Computed values

r2SCAN+rVV10 run on C8H7NdO9 (#2) finished: single-crystal elastic constant C44 = 17.8 GPa, single-crystal elastic constant C55 = 22.0 GPa, single-crystal elastic constant C66 = 33.7 GPa, single-crystal elastic constant C14 = 4.4 GPa, single-crystal elastic constant C15 = 3.2 GPa, single-crystal elastic constant C16 = -2.8 GPa
DFT (r2SCAN) run on LaMgPd2 (#59) finished: single-crystal elastic constant C44 = 4.8 GPa, single-crystal elastic constant C55 = 28.3 GPa, single-crystal elastic constant C66 = 24.7 GPa
r2SCAN+rVV10 run on C20H24N2O6S2 (#2) finished: single-crystal elastic constant C24 = -1.9 GPa, single-crystal elastic constant C25 = 0.0 GPa, single-crystal elastic constant C26 = -0.2 GPa, single-crystal elastic constant C34 = 6.7 GPa, single-crystal elastic constant C35 = 3.6 GPa, single-crystal elastic constant C36 = 1.8 GPa
DFT (r2SCAN) run on Au3Zn4 (#71) finished: single-crystal elastic constant C11 = 120 GPa, single-crystal elastic constant C12 = 117 GPa, single-crystal elastic constant C13 = 119 GPa, single-crystal elastic constant C22 = 127 GPa, single-crystal elastic constant C23 = 122 GPa, single-crystal elastic constant C33 = 182 GPa
r2SCAN+rVV10 run on C24H38Si2 (#2) finished: single-crystal elastic constant C11 = 21.7 GPa, single-crystal elastic constant C12 = 5.3 GPa, single-crystal elastic constant C13 = 6.4 GPa, single-crystal elastic constant C22 = 22.3 GPa, single-crystal elastic constant C23 = 9.9 GPa, single-crystal elastic constant C33 = 16.6 GPa
DFT (r2SCAN) run on LaPS (#62) finished: single-crystal elastic constant C11 = 145 GPa, single-crystal elastic constant C12 = 27.7 GPa, single-crystal elastic constant C13 = 44.6 GPa, single-crystal elastic constant C22 = 173 GPa, single-crystal elastic constant C23 = 36.2 GPa, single-crystal elastic constant C33 = 128 GPa
DFT (r2SCAN) run on CaNb3O6 (#71) finished: single-crystal elastic constant C11 = 262 GPa, single-crystal elastic constant C12 = 107 GPa, single-crystal elastic constant C13 = 118 GPa, single-crystal elastic constant C22 = 362 GPa, single-crystal elastic constant C23 = 123 GPa, single-crystal elastic constant C33 = 363 GPa
DFT (r2SCAN) run on Ba3Mo2O6N2 (R-3m) finished: single-crystal elastic constant C11 = 104 GPa, single-crystal elastic constant C12 = 46.8 GPa, single-crystal elastic constant C13 = 56.3 GPa, single-crystal elastic constant C33 = 174 GPa, single-crystal elastic constant C44 = 29.4 GPa, single-crystal elastic constant C14 = -4.4 GPa